Simulation summary

- BaSrCa$_2$Cl$_8$ (space group P2/m): r2SCAN non-SOC r2SCAN band gap 5.89 eV
- FrYSiS$_4$ (space group P2$_1$2$_1$2$_1$): r2SCAN+rVV10 average partial charge on francium by Bader partitioning 0.85 e, average partial charge on yttrium by Bader partitioning 2.06 e, average partial charge on silicon by Bader partitioning 2.71 e, average partial charge on sulfur by Bader partitioning -1.40 e
- monoclinic ThBr3Cl (space group C2/m): r2SCAN+rVV10 shifted to the HSE06 gap index of refraction at 589 nm for light polarized perpendicular to the ab-plane 2.03, n (E ∥ a, λ = 589 nm) 2.07, index of refraction for b-polarized light (589 nm) 2.08
- Rb$_3$Ba$_2$NpS$_6$ (space group C2/m): r2SCAN+rVV10 energy above the convex hull 17 meV atom⁻¹, cohesive energy of the solid 4.37 eV/atom, mass per unit volume 4.21 g/cm³, formation energy with SOC -1.856 eV/atom